* HfZrTi2Si8 in Pmm2, Sc substituting for Zr, 1 in 4: r2SCAN+SOC density of states within about 0.4 eV of the Fermi level 0.233 states/eV per atom
* Al2GaP2As(010) surface in No. 44, 7.8 Å film: HSE06@PBE calculated smallest direct gap 2.454 eV
* Sr3Ca2Al5Sn in P-6m2: DFT (PBEsol) density of states within about 0.4 eV of the Fermi level 0.447 states/eV per atom
* In2PSb in Cm, (010) surface, 8.8 Å film: DFT (LDA) electron affinity 3.90 eV
* Sn2SSe3 in P3m1, In substituting for Sn (site 1 of 4), 1 in 12: TM (remark: doubtful: it includes the strain energy of another functional's geometry) substitution energy 0.68 eV
* Sc6SeS5 in No. 12, P-for-S substitution (PS) (site 2 of 3), 1 in 20: DFT (r2SCAN) substitution energy 0.56 eV
* ZrNi2 in Fd-3m: hybrid DFT (HSE06) calculated band gap 0.00 eV
* Fe8Si in I4/mmm, (110) surface, 10.3 Å film: DFT (PBEsol) surface energy 3.31 J/m2
* Sc2Rh5P2 in No. 123, neutral P vacancy (VP), 36-atom cell: optB88-vdW density of states within about 0.4 eV of the Fermi level 0.602 states/eV per atom
* Ca2Zn2SO3 in No. 25: optB88-vdW+U hole mass (harmonic mean over directions) 0.538 m_e
* TiNb2Mo in No. 225, W-for-Nb substitution (WNb), 1 in 32: optB88-vdW density of states within about 0.4 eV of the Fermi level 1.353 states/eV per atom
* L12 ScRh3(311) surface, 7.0 Å film: HISS calculated band gap 0.00 eV
* TiTa2Ge3Si3 in C2: DFT (PBEsol) formation energy -0.50 eV/atom
* ThNiAl(10-10) surface in No. 189, 6.0 Å film: rVV10 (remark: doubtful: it includes the strain energy of another functional's geometry) surface energy 1.63 J/m2
* La6Sn2Te3S in P-1, Sr substituting for La (next to 2 S, 1 Sn and 3 Te), 1 in 18: DFT (PBEsol) density of states within about 0.4 eV of the Fermi level 0.417 states/eV per atom
* CdHg4SSe4(100) surface in No. 119, 4.3 Å film: hybrid DFT (HSE06) electron affinity 3.94 eV
* K₅AuO₂Te in P4/mmm, neutral antisite Te on the Au sublattice, relative to the pure elements, supercell of 36 atoms: DFT (PBEsol) formation energy 0.01 eV
* In7AlPAs7 in Pmm2, neutral In-on-As antisite (site 7 of 7), 32-atom cell, from the pure elements: vdW-DF2 (remark: doubtful: it includes the strain energy of another functional's geometry) formation energy 2.20 eV
* LaMnOTe2 in No. 12: hybrid DFT (HSE06) (remark: not the ground state) largest spin moment on one atom 4.294 μB
* Ba2Pd4GaSb3 in No. 115, neutral Ba vacancy (VBa), 30-atom cell, from the pure elements: DFT (r2SCAN) formation energy 3.90 eV
* Pd2CuSn4(10-11) surface in No. 166, 11.0 Å film: SOGGA (remark: doubtful) density of states within about 0.2 eV of the Fermi level 0.349 states/eV per atom
* HgAsP(11-20) surface in No. 160, 7.0 Å film: optB88-vdW ionization energy 4.91 eV
* FeCoNi6 in No. 63: HISS (remark: doubtful: it includes the strain energy of another functional's geometry) energy of mixing from CoNi3 and FeNi3 in the I4/mmm structure -21.63 meV/atom
* CdHg2ZnS4 in I-42m, (100) surface, 11.5 Å film: hybrid DFT (HSE06) calculated band gap 1.73 eV
* scandium monosulphide (ScS) in No. 194, (10-10) facet, 9.2 Å film: SCAN+rVV10 (remark: doubtful: it includes the strain energy of another functional's geometry) surface energy 1.12 J/m2
* MgRuRhSi(110) surface in No. 216, 8.4 Å film: AM05 (remark: doubtful: it includes the strain energy of another functional's geometry) surface energy 2.10 J/m2
* MgZnTe2 in Pna21, (010) surface, 8.9 Å film: vdW-DF3-opt2 electron affinity 3.52 eV
* Y2Sc2O in No. 123, neutral Sc vacancy (VSc) (12-fold site), 30-atom cell: r2SCAN+rVV10 density of states within about 0.4 eV of the Fermi level 1.081 states/eV per atom
* Zr2Pt2S6TeSe in No. 8: rev-vdW-DF2 (remark: doubtful: it relaxed to a cell whose proportions differ from the given one's by over 8%) volume 22.0 Å³/atom
* lutetium vanadate (LuVO4) in No. 15, La-for-Lu substitution (La_Lu), 1 in 4: DFT (r2SCAN) substitution energy 0.05 eV
* Rb2CuTaS4 in No. 70, neutral S vacancy (VS), 32-atom cell, from the pure elements: DFT (LDA) (remark: doubtful: it includes the strain energy of another functional's geometry) formation energy 4.06 eV
* Sc3CoCu2(101) surface in No. 123, 9.0 Å film: DFT (LDA) density of states within about 0.2 eV of the Fermi level 1.038 states/eV per atom, largest spin moment on one atom 0.000 μB